1. titanium selenide TiSe$_{5}$ (#63), for T = 300 K: r²SCAN+rVV10 percentage ratio of third-order to harmonic forces under classical thermal sampling 18, Γ$_{4ph}$ as a percentage of Γ$_{total}$ for heat-carrying phonons 9, percentage contribution of tunneling to thermal conductivity 4
2. cerium beryllium chromium sulfide Ce$_{3}$BeCrS$_{7}$ (#173), for T = 600 K: DFT (r2SCAN) percentage ratio of third-order to harmonic forces under classical thermal sampling 26, Γ$_{4ph}$ as a percentage of Γ$_{total}$ for heat-carrying phonons 8, percentage contribution of tunneling to thermal conductivity 18